{"compound": "originally bare monoclinic HfO₂(-111) on which O has been replaced by 2 Cl at 5.3 per nm²", "system": "recoil ejection of HfCl3 from the surface, COM kick to HfCl₃ along the outward normal, 3 Hf-Cl bonds to slab, group's Hf at depth 1.59 Å from topmost atom, A_cell = 1.31 nm², T = 0 K", "method": "PBEsol on r2SCAN geometries", "remark": "not checked against measurements", "frozen-fragment dissociation energy for loss of neutral HfCl₃ [eV]": 6.22}